Simulation summary

monoclinic HfO2(001) slab contacted on both sides by TiN(111), Hf atom (bonded to 6 O at 2.00 to 2.29 Å; 2.5 Å into the monoclinic HfO2(001) from the electrode's outer plane) in a stack | r2SCAN ΔSCF (remark: atoms' shifts narrowly missed their lab check; one small model of the interface; the oxide's binding energies are probably too high) | difference of the Hf 4f binding energy from that of gaseous HfF4 (the solid's counted from the Fermi level, and the gas's from the vacuum level) -8.90 eV